Calculated properties

Crystal	Functional	d_Cu–N of the adsorbed species [Å]
Cu(CH3NC(CH3)NCH2) adsorbed on Al/Cu-terminated η2-CuAl(001) (axes b < c < a)	rev-vdW-DF2	1.96